First-principles data

Formula & Case & Theory & Remark & Result \\
\hline
isolated slab with 8 metal-atom layers built from bulk P42/nmc HfO₂ in the (100) orientation & indexed on a 3.6 × 3.6 × 5.2 Å cell, 2×1 cell, bare & r2SCAN+rVV10 & not checked against measurements; the film left that phase as it relaxed, and what it became depends on the search & interlayer spacing between cation layers 1 and 2 (numbered from the surface, averaged over both faces) 1.161 Å; interlayer spacing between cation layers 2 and 3 (numbered from the surface, averaged over both faces) 2.471 Å; interlayer spacing between cation layers 3 and 4 (numbered from the surface, averaged over both faces) 1.303 Å; interlayer spacing between cation layers 4 and 5 (numbered from the surface, averaged over both faces) 2.370 Å \\
isolated slab with 5 metal-atom layers built from bulk ferroelectric Pca21 ZrO₂ in the (111) orientation & polar axis c, with 2 H2O taken up on each face per 46 Å² cell & r2SCAN+rVV10 & not checked against measurements; it may have no barrier to the lower form; only metastable & interlayer spacing between cation layers 1 and 2 (numbered from the positively polarized surface) 3.026 Å; interlayer spacing between cation layers 2 and 3 (numbered from the positively polarized surface) 2.994 Å; interlayer spacing between cation layers 3 and 4 (numbered from the positively polarized surface) 2.991 Å; interlayer spacing between cation layers 4 and 5 (numbered from the positively polarized surface) 2.990 Å \\
unsupported (100) nanosheet comprising 6 cationic layers of m-Hf₀.₅Zr₀.₅O₂ (P21/c) & Hf and Zr in alternate planes, 1×2 cell, bare & r2SCAN+rVV10 & not checked against measurements & interlayer spacing between cation layers 1 and 2 (numbered from the surface, averaged over both faces) 2.203 Å; interlayer spacing between cation layers 2 and 3 (numbered from the surface, averaged over both faces) 2.798 Å; interlayer spacing between cation layers 3 and 4 (numbered from the surface, averaged over both faces) 2.245 Å \\